transition-state theory with Eckart tunneling on ωB97M-V//ωB97X-D3(BJ) run on exchange reaction GeCl4(g) + Al(C2H5)3(g) → GeCl3CH2CH3(g) + Al(C2H5)2Cl(g) (remark: not checked against measurements) finished: common logarithm of the high-pressure limiting rate coefficient in cm³ molecule⁻¹ s⁻¹ at 100 °C = -22.4, common logarithm of the high-pressure limiting rate coefficient in cm³ molecule⁻¹ s⁻¹ at 200 °C = -21.0, common logarithm of the high-pressure limiting rate coefficient in cm³ molecule⁻¹ s⁻¹ at 300 °C = -20.0, common logarithm of the high-pressure limiting rate coefficient in cm³ molecule⁻¹ s⁻¹ at 400 °C = -19.3
transition-state theory with Eckart tunneling on ωB97M-V//ωB97X-D3(BJ) run on gas-phase protolysis CoCp2 + HCOOH → Co(HCOO)Cp + CpH (remark: this method missed its lab check on rates; part of the path wasn't followed, so the barrier may be higher; needs a change of spin, so may be far slower) finished: lg(k/cm³ molecule⁻¹ s⁻¹) for reaction on the quartet spin surface at 100 °C and p → ∞ = -20.2, lg(k/cm³ molecule⁻¹ s⁻¹) for reaction on the quartet spin surface at 200 °C and p → ∞ = -18.7, lg(k/cm³ molecule⁻¹ s⁻¹) for reaction on the quartet spin surface at 300 °C and p → ∞ = -17.7, lg(k/cm³ molecule⁻¹ s⁻¹) for reaction on the quartet spin surface at 400 °C and p → ∞ = -17.0
transition-state theory with Eckart tunneling on ωB97M-V//ωB97X-D3(BJ) run on gas-phase reaction SiCl4 + HCOOH → SiCl3OCHO + HCl (remark: this method missed its lab check on rates) finished: common logarithm of the high-pressure limiting rate coefficient in cm³ molecule⁻¹ s⁻¹ at 100 °C = -25.5, common logarithm of the high-pressure limiting rate coefficient in cm³ molecule⁻¹ s⁻¹ at 200 °C = -23.2, common logarithm of the high-pressure limiting rate coefficient in cm³ molecule⁻¹ s⁻¹ at 300 °C = -21.7, common logarithm of the high-pressure limiting rate coefficient in cm³ molecule⁻¹ s⁻¹ at 400 °C = -20.6
transition-state theory with Eckart tunneling on PBE0-D3(BJ)//ωB97X-D3(BJ) run on gas-phase abstraction Al(CH3CH(CH3)O)(CH3)2 + CH3 → Al(CH3CH(CH3)O)(CH2)(CH3) + CH4 finished: common logarithm of the high-pressure limiting rate coefficient in cm³ molecule⁻¹ s⁻¹ at 100 °C = -17.6, common logarithm of the high-pressure limiting rate coefficient in cm³ molecule⁻¹ s⁻¹ at 200 °C = -16.9, common logarithm of the high-pressure limiting rate coefficient in cm³ molecule⁻¹ s⁻¹ at 300 °C = -16.3, common logarithm of the high-pressure limiting rate coefficient in cm³ molecule⁻¹ s⁻¹ at 400 °C = -15.9